Simulation summary

Within DFT-r2SCAN, the (010) face of Sr$_{4}$Ca$_{3}$Zn$_{2}$ (C2/m) (4.2 Å thick film) is found to have a WF of 2.45 eV. Within MS-B86bl, the (11$\bar{2}$0) face of InAu$_{2}$Sb (P$\bar{6}$m2) (4.3 Å thick film) is found to have a WF of 4.24 eV.